## Cs3Ag2Br2Cl3 (space group I4/mmm)
r²SCAN+SOC results
valence spin splitting: 0.00 meV
valence spin splitting coefficient α: 0.00 eV Å
conduction spin splitting: 0.00 meV
conduction spin splitting coefficient α: 0.00 eV Å

## Sr5As2OSe (space group Cmc21)
r²SCAN+SOC results
valence spin splitting: 0.00 meV
conduction spin splitting: 0.00 meV
conduction spin splitting coefficient α: 0.05 eV Å

## F$_{7}$HfNa$_{3}$ (space group Cm)
r²SCAN+SOC results
valence spin splitting: 0.00 meV
conduction spin splitting: 0.00 meV

## AsF$_{9}$OS (space group Pnma)
r²SCAN+SOC results
valence spin splitting: 0.00 meV
valence spin splitting coefficient α: 0.00 eV Å
conduction spin splitting: 0.00 meV
conduction spin splitting coefficient α: 0.00 eV Å

## ordered Rb1.5Li0.5ThS3 (space group C2/m)
r²SCAN+SOC results
valence spin splitting: 0.00 meV
valence spin splitting coefficient α: 0.00 eV Å
conduction spin splitting: 0.00 meV
conduction spin splitting coefficient α: 0.00 eV Å

## RbLuTe2 (space group P63/mmc)
r²SCAN+SOC results
valence spin splitting: 0.00 meV
valence spin splitting coefficient α: 0.00 eV Å
conduction spin splitting: 0.00 meV
conduction spin splitting coefficient α: 0.00 eV Å

## La$_{4}$N$_{2}$S$_{3}$ (space group Pnnm)
r²SCAN+SOC results
valence spin splitting: 0.00 meV
valence spin splitting coefficient α: 0.00 eV Å
conduction spin splitting: 0.00 meV
conduction spin splitting coefficient α: 0.00 eV Å

## Ba6Bi2AsP (space group P21/c)
r²SCAN+SOC results
valence spin splitting: 0.00 meV
valence spin splitting coefficient α: 0.00 eV Å
conduction spin splitting: 0.00 meV
conduction spin splitting coefficient α: 0.00 eV Å

## LiNa$_{3}$Se$_{6}$Zr$_{2}$ (space group C2/m)
r²SCAN+SOC results
valence spin splitting: 0.00 meV
valence spin splitting coefficient α: 0.00 eV Å
conduction spin splitting: 0.00 meV
conduction spin splitting coefficient α: 0.00 eV Å

## H$_{2}$IKS (space group Pmma)
r²SCAN+SOC results
valence spin splitting: 0.00 meV
valence spin splitting coefficient α: 0.00 eV Å
conduction spin splitting: 0.00 meV
conduction spin splitting coefficient α: 0.00 eV Å

## calcium tellurite (space group P2$_{1}$)
r²SCAN+SOC results
valence spin splitting: 0.00 meV
conduction spin splitting: 4 meV

## mercury selenide (space group Pnma)
r²SCAN+SOC results
valence spin splitting: 0.00 meV
valence spin splitting coefficient α: 0.00 eV Å
conduction spin splitting: 0.00 meV
conduction spin splitting coefficient α: 0.00 eV Å

## AcK$_{2}$SbTe$_{4}$ (space group P2/m)
r²SCAN+SOC results
valence spin splitting: 0.00 meV
valence spin splitting coefficient α: 0.00 eV Å
conduction spin splitting: 0.00 meV
conduction spin splitting coefficient α: 0.00 eV Å

## lithium hexafluoroplatinate(IV) (space group P4$_{2}$/mnm)
r²SCAN+SOC results
valence spin splitting: 0.00 meV
valence spin splitting coefficient α: 0.00 eV Å
conduction spin splitting: 0.00 meV
conduction spin splitting coefficient α: 0.00 eV Å

## PS$_{2}$Se$_{2}$Y (space group P$\bar{1}$)
r²SCAN+SOC results
valence spin splitting: 0.00 meV
valence spin splitting coefficient α: 0.00 eV Å
conduction spin splitting: 0.00 meV
conduction spin splitting coefficient α: 0.00 eV Å

## I$_{4}$KNaTl$_{2}$ (space group P2/m)
r²SCAN+SOC results
valence spin splitting: 0.00 meV
valence spin splitting coefficient α: 0.00 eV Å
conduction spin splitting: 0.00 meV
conduction spin splitting coefficient α: 0.00 eV Å

## scheelite-type calcium molybdate (space group I4$_{1}$/a)
r²SCAN+SOC results
valence spin splitting: 0.00 meV
valence spin splitting coefficient α: 0.00 eV Å
conduction spin splitting: 0.00 meV
conduction spin splitting coefficient α: 0.00 eV Å

## PdPtS$_{2}$ (space group Pmmm)
r²SCAN+SOC results
valence spin splitting: 0.00 meV
valence spin splitting coefficient α: 0.00 eV Å
conduction spin splitting: 0.00 meV
conduction spin splitting coefficient α: 0.00 eV Å

## Cl$_{4}$KNaZn (space group P2$_{1}$/m)
r²SCAN+SOC results
valence spin splitting: 0.00 meV
valence spin splitting coefficient α: 0.00 eV Å
conduction spin splitting: 0.00 meV
conduction spin splitting coefficient α: 0.00 eV Å

## Cl$_{6}$Cs$_{2}$K$_{3}$Na (space group C2/m)
r²SCAN+SOC results
valence spin splitting: 0.00 meV
valence spin splitting coefficient α: 0.00 eV Å
conduction spin splitting: 0.00 meV
conduction spin splitting coefficient α: 0.00 eV Å

## C$_{17}$H$_{13}$N (space group C2/c)
r²SCAN+SOC results
valence spin splitting: 0.00 meV
valence spin splitting coefficient α: 0.00 eV Å
conduction spin splitting: 0.00 meV
conduction spin splitting coefficient α: 0.00 eV Å

## Ba$_{2}$OTe (space group P4/nmm)
r²SCAN+SOC results
valence spin splitting: 0.00 meV
valence spin splitting coefficient α: 0.00 eV Å
conduction spin splitting: 0.00 meV
conduction spin splitting coefficient α: 0.00 eV Å

## Ni2In-type strontium fluoride (space group P6$_{3}$/mmc)
r²SCAN+SOC results
valence spin splitting: 0.00 meV
valence spin splitting coefficient α: 0.00 eV Å
conduction spin splitting: 0.00 meV
conduction spin splitting coefficient α: 0.00 eV Å

## lanthanum oxytelluride (space group I4/mmm)
r²SCAN+SOC results
valence spin splitting: 0.00 meV
valence spin splitting coefficient α: 0.00 eV Å
conduction spin splitting: 0.00 meV
conduction spin splitting coefficient α: 0.00 eV Å